substitutional Zn on Al sites at the (112)[1$\bar{1}$0] symmetric tilt grain boundary of θ-phase CuAl$_{2}$ (solute coverage of one atom per 0.83 nm²) was studied in DFT (PBEsol) (remark: not checked against measurements; the fracture surfaces are metastable), where its solute-induced change in the work of separation per solute atom in the Rice-Wang model, solute staying where cleavage leaves it (negative = embrittling) equals -0.07 eV.

Within RPBE, Mo(Sn) Σ3 (112)/[1$\bar{1}$0] symmetric tilt grain boundary, bcc Mo host with Sn at the boundary (solute coverage of one atom per 0.73 nm²) (remark: only its sign in r2SCAN was checked against measurements) is found to have a Rice-Wang embrittlement energy per solute atom, signed negative for embrittlers and positive for cohesion enhancers, solute at its lowest-energy site on either fracture surface of -2.25 eV.

In at the coincidence interface of Cu(111) with N-terminated TiN(111) (one solute atom per 0.66 nm², matched at 4:3 surface cells, rotated by 30°, TiN strained by -2.4% and -2.4%) was studied in RPBE (remark: the same calculation in r2SCAN missed its lab check; an idealized interface, with no sites tried inside the TiN), where its solute-induced change in the work of separation per solute atom in the Rice-Wang model, solute on the Cu side after fracture (negative = embrittling) equals -0.96 eV.

N at the fcc Cu Σ13 (431)[$\bar{1}$11] symmetric tilt boundary (solute coverage of one atom per 0.98 nm²) was studied in DFT (PBEsol) (remark: only its sign in r2SCAN was checked against measurements), where its Rice-Wang embrittlement energy per solute atom, signed negative for embrittlers and positive for cohesion enhancers, solute at its lowest-energy site on either fracture surface equals -0.29 eV.

zinc at the coincidence-lattice interface of rhodium (111) with the (0001) face of β-phase Si$_{3}$N$_{4}$ (Γ = 1/1.56 atoms/nm², 25:3 interface supercell, twisted by 30°, Si$_{3}$N$_{4}$ lattice strained 2% and 2%) was studied in DFT (PBEsol) (remark: the same calculation in r2SCAN missed its lab check; an idealized interface, with no sites tried inside the Si3N4; includes a transfer of charge that parted faces wouldn't have), where its solute-induced change in the work of separation per solute atom in the Rice-Wang model, solute on the Si$_{3}$N$_{4}$ side after fracture (negative = embrittling) equals 0.94 eV.

C at the Σ5 (310)[001] symmetric tilt grain boundary in fcc Rh (one solute atom per 0.91 nm²) was studied in r2SCAN meta-GGA (remark: only its sign was checked against measurements), where its solute-induced change in the work of separation per solute atom in the Rice-Wang model, solute staying where cleavage leaves it (negative = embrittling) equals -0.50 eV and its work of separation with solute minus that without, per area (solute not moved to another surface site after cleavage) equals -0.09 J/m2.

Within r2SCAN meta-GGA, hcp Ru (10$\bar{1}$2)[1$\bar{2}$10] symmetric tilt grain boundary containing Pd (solute coverage of one atom per 0.69 nm²) (remark: only its sign was checked against measurements) is found to have a solute-induced change in the work of separation per solute atom in the Rice-Wang model, solute staying where cleavage leaves it (negative = embrittling) of -0.20 eV and a work of separation with solute minus that without, per area (solute not moved to another surface site after cleavage) of -0.05 J/m2.

Within r2SCAN meta-GGA, Ag at the coincidence interface of Cu(111) with Ti(0001) (one solute atom per 0.66 nm², matched at 4:3 surface cells, rotated by 30°, Ti strained by -0.6% and -0.6%) (remark: this method missed its lab check; an idealized interface, with no sites tried inside the Ti; the conductor would break within itself first) is found to have a solute-induced change in the work of separation per solute atom in the Rice-Wang model, solute on the Ti side after fracture (negative = embrittling) of -0.48 eV and a change in work of separation per unit area (solute on the Ti fracture surface) of -0.12 J/m2.